ilmenite SnMgO3 was studied in rigid-ion Morse (force field), where its elastic stiffness c44 equals 53.92 GPa, its Poisson's ratio (Hill) equals 0.301, its longitudinal wave velocity of the polycrystalline aggregate equals 6.607 km/s, its polycrystalline shear wave velocity equals 3.526 km/s and its Debye temperature (elastic) equals 520.2 K.